DFT results

We ran the mean of r²SCAN and BEEF-vdW on the rhenium (0001) surface with adsorbed O atoms and found that its adsorption energy E_ads of O at 1/4 monolayer is -3.56 eV, its adsorption energy of oxygen on increasing the coverage from 1/4 to 1/2 ML is -3.42 eV, its adsorption energy of oxygen on increasing the coverage from 1/2 to 1 ML is -2.99 eV, its ν_⊥(O) at 1/4 ML is 538 1/cm and its surface–subsurface layer swap energy with adsorbed O is 0.00 eV/atom.

When Se for Ge in the film (site 33, with 5 Ti, 2 Ge and 1 Si as neighbours) at a contact of amorphous Ti0.50(Si,Ge)0.50 on Si0.5Ge0.5, wide sample 9 is calculated with r²SCAN (VASP, relaxed), the E_seg relative to the bulk is -2.24 eV, the electron SBH shift is 0.00889 eV and the ΔV (doped − undoped) is 7.38 Å³.

When the Ga_Ge defect with 5 Ti, 2 Ge and 2 Si neighbours in amorphous Ti0.50(Si,Ge)0.50 at its contact with the Si0.5Ge0.5 substrate (site 15, wide sample 4) is calculated with a tunnelling model on HSE06+SOC, the log10 of the specific contact resistance in Ω cm² is -8.79.

We ran PET-MAD (a learned potential) on O2 on a Cu monolayer on Ir(111) with 1/2 ML of preadsorbed O and found that its activation barrier for dissociation of O2 is 0.00 eV and its E_ads(O2, dissociative) is -2.02 eV.

We ran PET-MAD (a learned potential) on a Σ11 CSL boundary in Mo with a (332) boundary plane and found that its interfacial energy of the grain boundary is 1.78 J/m² and its GB excess volume is 0.170 angstrom.

When In for Si in plane 1 (site 2, with 3 Co and 4 Si as neighbours) at a contact of amorphous Co0.50Si0.50 on Si, sample 1 is calculated with HSE06 (VASP, unrelaxed), the E_seg relative to the bulk is -0.523 eV and the electron SBH shift is 0.0679 eV.

When Be diffusion along the Si³⁺-Si³⁺-O path at the Si(001)/SiO2 interface (model B, entry 1, Si-Si bond length 2.26 Å, Si-O-Si bond angle 123°) under +1.4% strain is calculated with PET-MAD (a learned potential), the energy difference for the hop (final minus initial) is 0.157 eV and the migration barrier E_m is 0.94 eV.

We ran PET-MAD (a learned potential) on O hopping along Ge(for Si³⁺)-CH2(for O)-Si⁴⁺ at a Si(001)/SiO2 interface, model A (across 1: Si-O-Si 118°) at +3.0% strain and found that its formation energy (reference: atom in c-Si) is 1.78 eV and its migration barrier E_m is 0.851 eV.

We ran PET-MAD (a learned potential) on O* on the Mo monolayer of Mo/Ir/W(110) with -4.5% applied strain and found that its adsorption energy E_ads of O at 1/4 monolayer is -5.27 eV, its adsorption energy of oxygen on increasing the coverage from 1/4 to 1/2 ML is -4.82 eV, its adsorption energy of oxygen on increasing the coverage from 1/2 to 1 ML is -4.11 eV and its ν_⊥(O) at 1/4 ML is 498 1/cm.

We ran r²SCAN (our DFT code, unrelaxed) on B for Si in plane 3 (site 1, with 4 Si as neighbours) at a contact of amorphous Ti0.50Si0.50 on Si, sample 11 and found that its E_seg relative to the bulk is -0.707 eV and its electron SBH shift is 0.263 eV.

When the Ge diffusion hop along (NH)_O–Si⁴⁺–O in Si(001)/SiO2 interface model A (around site 25, ∠Si–O–Si = 148° and 114°) is calculated with PET-MAD (a learned potential), the energy difference for the hop (final minus initial) is -0.885 eV and the migration barrier E_m is 2.02 eV.

We ran HSE06+SOC on S_Si at the a-Ti0.33Si0.67/Si contact (plane 2, site 4, 4 Si neighbours, sample 4) and found that its E_seg relative to the bulk is -1.85 eV and its electron SBH shift is -0.657 eV.

When the O-segregated Σ5(310) boundary in Mo (interstitial position 1) is calculated with r²SCAN (our DFT code, on a learned potential's structure), the specific resistance is 1.000 fΩ m².

When O on Co–Ni–Co(0001) under +1% strain is calculated with the mean of r²SCAN and BEEF-vdW, the adsorption energy E_ads of O at 1/4 monolayer is -2.77 eV, the adsorption energy of oxygen on increasing the coverage from 1/4 to 1/2 ML is -1.75 eV, the work function at 1/4 ML relative to the clean surface is 0.49 eV, the ν_⊥(O) at 1/4 ML is 477 1/cm and the surface–subsurface layer swap energy with adsorbed O is 0.11 eV/atom.

When the monolayer W/Os(0001) surface with adsorbed oxygen is calculated with r²SCAN (our DFT code), the adsorption energy E_ads of O at 1/4 monolayer is -4.47 eV, the adsorption energy of oxygen on increasing the coverage from 1/4 to 1/2 ML is -4.44 eV, the adsorption energy of oxygen on increasing the coverage from 1/2 to 1 ML is -3.97 eV and the ν_⊥(O) at 1/4 ML is 556 1/cm.

When O on Ni–Cu–Ni(111) under +4.8% strain is calculated with r²SCAN (our DFT code, free layers: 2, k points: 12, layers: 4), the adsorption energy E_ads of O at 1/4 monolayer is -3.30 eV, the adsorption energy of oxygen on increasing the coverage from 1/4 to 1/2 ML is -2.23 eV, the adsorption energy of oxygen on increasing the coverage from 1/2 to 1 ML is -0.622 eV and the ν_⊥(O) at 1/4 ML is 469 1/cm.